Computed values

TaCrN2 (space group No. 44) by SCAN (remark: doubtful: it includes the strain energy of another functional's geometry) → formation enthalpy -0.9 eV atom⁻¹
In6Sn (space group C2/m), -0.75% biaxial strain in the (001) plane by SCAN (remark: doubtful: the k-mesh, or the interpolation on it, may be too coarse) → DOS within ~0.2 eV of E_F 0.420 states/eV per atom
indium monotelluride, 2D sheet, under an in-plane biaxial strain of -1% by PBE0@PBE → calculated energy gap 2.8 eV
BaMgS2 (space group R-3m) by GGA-PBEsol → atomic volume 24 Å3/atom